Computed values

LDA gives neutral interstitial In (In_i) in trigonal RbNiInCl6 in #149 (27-atom supercell) a net spin magnetic moment per cell of 5 μB and a largest local magnetic moment (spin contribution) of 1.281 μB.
PBEsol gives a neutral N vacancy (V_N) (site 4 of 4) in rhombohedral Ga5N4As in #160 (30-atom supercell) (remark: doubtful: it relaxed to a cell whose proportions differ from the given one's by over 8%) a DOS near E_F (about ±0.4 eV) of 0.215 states/eV per atom.
r²SCAN predicts that orthorhombic ordered K0.5Rb1.5GeI4 in #38 has a directional harmonic mean hole mass ⟨1/m_h*⟩⁻¹ of 0.130 mₑ.
PBEsol gives a neutral Zn vacancy (V_Zn) in tetragonal Zr3Co2Zn in #123 (24-atom supercell, referenced to the pure elements) a ΔE_f of 1.51 eV.
r²SCAN predicts that a (110)-oriented film of AgZnTe2 (around 9 angstroms thick, outermost tellurium swapped out for selenium) (remark: doubtful: the cells may differ in a second way, such as a distortion that only some of them made, so their differences needn't come from the stated change) has an electron work function of 5.51 eV.
HISS gives the (100) surface of K2Sn3Te5 in C2/m (13.6 Å film) an IP of 4.18 eV.
BEEF-vdW gives a neutral Fe vacancy in Fe2Zn2OTe3 in P2221 (32-atom cell) a DOS near E_F (about ±0.4 eV) of 0.623 states/eV per atom, a near-E_F spin polarization of -8.76 %, a net spin magnetic moment per cell of 2.616 μB and a largest local magnetic moment (spin contribution) of 2.698 μB.
r2SCAN+rVV10 gives cubic MnCo7 in #225 a DOS near E_F (about ±0.4 eV) of 0.687 states/eV per atom, a near-E_F spin polarization of -55.21 % and a largest local magnetic moment (spin contribution) of 3.341 μB.
PBEsol gives orthorhombic SrCaInN (110) in #63 (10.6 Å thick film) a DOS near E_F (about ±0.2 eV) of 0.355 states/eV per atom.
mBEEF gives Mn-site Ag (Ag_Mn) in stannite-type CuMn2InSe4 (sublattice concentration 1/8) a net spin magnetic moment per cell of 4 μB and a largest local magnetic moment (spin contribution) of 4.382 μB.
r²SCAN predicts that monoclinic ordered Hf1.5Zr2.5CN in #5 has a DOS near E_F (about ±0.4 eV) of 0.457 states/eV per atom and an enthalpy of mixing ΔH_mix from the I-4m2 end members Zr4CN and Hf4CN of -1.604 meV atom⁻¹.
PBEsol predicts that monoclinic ordered PbSnS0.5Te0.25Se1.25 in #6 has an enthalpy of mixing ΔH_mix from the R-3m end members Pb2Sn2SSe3 and Pb2Sn2STe3 of 5.721 meV atom⁻¹.
PBEsol+SOC gives trigonal TaMoFe4 (10-10) in #164 (4.0 Å thick film) a DOS near E_F (about ±0.2 eV) of 1.345 states/eV per atom, a largest local magnetic moment (spin contribution) of 2.271 μB and a maximum absolute local orbital moment of 0.083 μB.
HSE06 gives monoclinic InAu2SnBi in #12 a DOS near E_F (about ±0.2 eV) of 0.364 states/eV per atom.
HSE06 predicts that hexagonal CoCu3 (11-20) in #187 (7.5 Å thick film) has an electron work function of 4.31 eV.
r2SCAN+D3(BJ)-ATM predicts that the (100) surface of Cs2IrClBr5 in I4mm (7.4 Å film) has a magnetic moment per atom of 0.11 Bohr magnetons per atom.
HSE06 gives Ru-site Pt (Pt_Ru) in tetragonal RuIr2Co in #119 (x_Pt = 20%) a DOS near E_F (about ±0.4 eV) of 0.794 states/eV per atom.
PBEsol gives orthorhombic ordered Mg0.2Cd0.4Zn0.4S (010) in #44 (7.9 Å thick film) a surface energy of 0.49 J/m².
LDA gives Pd-site Au (Au_Pd) in orthorhombic Cs2PdTe2 in #55 (sublattice concentration 1/8) (remark: doubtful: it includes the strain energy of another functional's geometry) an energy of substitution of 0.80 eV.
r²SCAN predicts that hexagonal TaSn2 (11-20) in #180 (3.6 Å thick film) has a surface energy of 1.00 J/m².
r²SCAN gives orthorhombic MoAu2 in #63 a length of lattice vector a of 8.539 Å, a b lattice parameter of 5.012 Å, a unit-cell parameter c of 4.693 Å, a density ρ of 16.20 g/cc, an avg. NN distance r_NN of 2.752 Å and an average nearest-neighbor distance around Mo (CN = 12) of 2.861 Å.
SCAN+rVV10 predicts that D022 VPt3 has a computed energy band gap of 0.00 eV.
PBEsol gives a (110)-oriented film of MoPtPd (about 11 Å thick, orientation given in the ordered crystal's axes, with gold in place of the outermost palladium) a DOS near E_F (about ±0.2 eV) of 0.712 states/eV per atom.
SevenNet-0 (machine-learned potential) predicts that tetragonal TaCo3 (100) in #139 (5.4 Å thick film) has a surface energy of 2.39 J/m².
rev-vdW-DF2 gives a two-dimensional structure of triclinic Sb2SeTe2 in #2 (1L nanosheet) a ΔE_f of -0.11 eV/atom.
SevenNet-l3i5 (machine-learned potential) predicts that Zn-site Ge (Ge_Zn) in sphalerite (ZnS) (sublattice concentration 1/16) has an energy of substitution of 2.00 eV.
rVV10 predicts that Te-site Cl (Cl_Te) (site 3 of 3) in monoclinic HfPt2Se3Te3 in #8 (sublattice concentration 1/12) (remark: doubtful: it relaxed to a cell whose proportions differ from the given one's by over 8%) has a DOS near E_F (about ±0.4 eV) of 0.272 states/eV per atom.
HSE06 gives a neutral S vacancy (V_S) in orthorhombic ordered Hg0.75Zn0.25S0.5Se0.5 in #35 (32-atom supercell) a computed largest spacing between adjacent energy levels near the Fermi level of 1.497 eV and a computed energy gap between occupied and unoccupied states of 1.497 eV.
r²SCAN gives trigonal FeCo4Ni (11-20) in #156 (7.4 Å thick film) (remark: doubtful: the cells may differ in a second way, such as a distortion that only some of them made, so their differences needn't come from the stated change) an avg. NN distance r_NN of 2.378 Å and a slab thickness between the outermost nuclei of 6.584 Å.
r2SCAN+D3(BJ)-ATM predicts that triclinic ordered YSe1.5S0.5 in #1 has an average volume per atom of 25.3 Å³/atom.
HSE06 gives NbVO5 in Pnma a computed largest spacing between adjacent energy levels near the Fermi level of 3.274 eV and a computed energy gap between occupied and unoccupied states of 3.274 eV.
PBEsol gives orthorhombic HfTi2N2 (100) in #71 (7.7 Å thick film) a surface energy of 3.16 J/m².